Computed values

At the r2SCAN+rVV10 level, a free-standing (001) slab of monoclinic (P21/c) HfO2 with 7 cation layers (bare) (remark: not checked against measurements) shows a surface energy per unit area (mean of both faces) of 2.04 J/m2, an E_rel (reference: bulk monoclinic P21/c) of 479.1 meV per cation and an abs. face-to-face vacuum-level offset of 0.02 eV.
At the PBEsol on r2SCAN+rVV10 geometries level, a free-standing (101) film of 8 cation layers cut from tetragonal (P42/nmc) ZrO2 (indexed on a 3.6 × 3.6 × 5.2 Å cell, with 4 H2O taken up on each face per 45 Å² cell) (remark: the same calculation in r2SCAN+rVV10 missed its lab check) shows a surface energy per unit area (mean of both faces, relative to the crystal and free H2O at 0 K) of -0.34 J/m2 and an E_ads per H2O on the clean slab (negative if exothermic) of -1.083 eV.
According to r2SCAN+rVV10, a free-standing (110) film of 6 cation layers cut from tetragonal (P42/nmc) Hf0.5Zr0.5O2 (indexed on a 3.6 × 3.6 × 5.2 Å cell, Hf and Zr in alternate planes, with 1 H2O taken up on each face per 26 Å² cell) (remark: this method missed its lab check; it may have no barrier to the lower form; only metastable) has a surface energy per unit area (mean of both faces, relative to the crystal and free H2O at 0 K) of 0.91 J/m2 and an E_ads per H2O on the clean slab (negative if exothermic) of -2.095 eV.
According to r2SCAN on r2SCAN+rVV10 geometries, a substrate-free TiO2 film (tetragonal rutile, P42/mnm) with (001) orientation and 10 layers of cations (2×2 cell, with 4 H2O taken up on each face per 84 Å² cell) (remark: the same calculation in r2SCAN+rVV10 missed its lab check) has a surface energy per unit area (mean of both faces, relative to the crystal and free H2O at 0 K) of 0.35 J/m2 and an E_ads per H2O on the clean slab (negative if exothermic) of -1.425 eV.